Calculated properties

* trigonal CsCaInBr₆ (P312, no. 149): r2SCAN+rVV10 E_above_hull 48 meV/atom, cohesive energy (E_coh) 3.28 eV atom⁻¹, density 3.57 g/cc
* monoclinic MoHS (P2₁/m, no. 11): r2SCAN+rVV10 hyperbolic bandwidth 0.24 eV, average imaginary part of the interband relative permittivity (800–2500 nm) 8.2
* monoclinic NH₄La(C₂O₄)(SO₄)·H₂O (P2₁/c, no. 14): r2SCAN+rVV10 ΔH_f -1.51 eV atom⁻¹
* monoclinic KLuGe₂O₆ (C2/c, no. 15): r2SCAN meta-GGA V_zz(K) 1.84 ×10²¹ V/m², K quadrupolar asymmetry parameter η_Q 0.02, abs(C_Q) for K 2.68 MHz, max. NQR freq. (K) 1.34 MHz, V_zz(Lu) 12.6 ×10²¹ V/m², Lu quadrupolar asymmetry parameter η_Q 0.33
* orthorhombic CsYCoSe₃ (Cmcm, no. 63): r2SCAN+rVV10 theoretical electronic band gap 1.02 eV
* orthorhombic Na₂Cu(OH)₄ (sodium tetrahydroxocuprate(II)) (Pna2₁, no. 33): r2SCAN meta-GGA effective electron mass in the a direction 11 mₑ, electron effective mass along the b axis 12 mₑ, c-axis electron effective mass 20 mₑ
* monoclinic Hf₅TiC₅ (C2/m, no. 12): r2SCAN meta-GGA interband ε_2 at 3 eV 11, interband ε_2 at 5 eV 8.0
* tetragonal CaYON (P4/mmm, no. 123): r2SCAN meta-GGA E_above_hull 51 meV/atom, cohesive energy (E_coh) 6.00 eV atom⁻¹, density 4.63 g/cc
* tetragonal Sr₃Ca₁₂Y (P4/mmm, no. 123): r2SCAN meta-GGA ΔH_f 0.04 eV atom⁻¹
* monoclinic Ac₂NiSnO₆ (P2₁/c, no. 14): r2SCAN+U shifted to the HSE06 gap refractive index at 589 nm nearly normal to the ab plane 2.09, index of refraction at 589 nm for light polarized almost perpendicular to the ac-plane 2.09, 589 nm refractive index along an indicatrix axis inclined at 8° to a 2.10
* NbFe6Ge6 (P6/mmm): r2SCAN meta-GGA unscreened Drude plasma frequency ħω_p 2.33 eV, minimum Drude plasma frequency over polarization directions 2.05 eV, lowest plasmon energy 19.53 eV, fraction of incident sunlight absorbed by an opaque specimen 46 %, visible light transmittance of a 10 nm film 19 %, hyperbolic bandwidth 0.00 eV
* triclinic NaMn₅S₈ (P1, no. 1): r2SCAN meta-GGA Mn–S nearest-neighbor distance 2.27 Å, Na–S nearest-neighbor distance 2.98 Å
* Y5BiSe4 (C2/m): r2SCAN+rVV10 ΔH_f -1.84 eV atom⁻¹
* monoclinic RbCoIrS₃ (P2₁/m, no. 11): r2SCAN shifted to the HSE06 gap theoretical absorption edge offset above E_g 0.02 eV, direct absorption onset at α = 10 μm⁻¹ 2.41 eV, α_dir(589 nm) 0.00 per μm, limiting efficiency of a 0.5-micrometre-thick solar cell based on the direct absorption spectrum 19.1 %
* monoclinic CrBr₂ (chromium(II) bromide) (C2/m, no. 12): r2SCAN+U+rVV10 bulk modulus B_0 20 GPa
* tetragonal BaPd₂Bi₂ (I4/mmm, no. 139): r2SCAN+rVV10 color coordinate L* 77, a* -7, b* (CIELAB color) 10, metric chroma C*_ab 12